DFT results

We ran LAK on r²SCAN geometries on an O atom (bonded to 2 In and 1 Ga; to 2 In and 2 Ga without the defect; 2.08 Å from the defect) at an O vacancy (charge +2; the missing O was bonded to 2 In and 1 Ga; nearest metals Ga at 2.1 Å, In at 2.5 Å, In at 2.5 Å, Ga at 2.6 Å and Ga at 3.3 Å) in amorphous InGaZnO4 (remark: such values missed their lab check; a learned potential made the glass) and found that its ¹⁷O C_Q is 5.33 MHz.